{"compound": "m-ZrO₂", "system": "substitutional B on the Zr site (BZr), q = -1, off-site relaxation to a geometry resembling B_i + neighboring vacancy", "method": "r2SCAN", "distance r(B–O) to the nearest O (counting atoms neighbouring B or its initial position) [Å]": 1.37, "B–O bond-stretching force constant (closest O atom among the neighbours of B and of its original site) [eV/Å²]": 24.7, "distance r(B–O) to the 2nd nearest of the O atoms adjacent to B or to its site before relaxation [Å]": 1.38, "B–O stretching force constant for the 2nd nearest O atom among the neighbors of B and of its initial site [eV/Å²]": 21.8, "boron–oxygen separation (3rd closest O atom neighbouring B or its initial position) [Å]": 1.40, "radial force constant for the 3rd shortest B–O contact (counting O atoms neighbouring B or its unrelaxed site) [eV/Å²]": 18.9}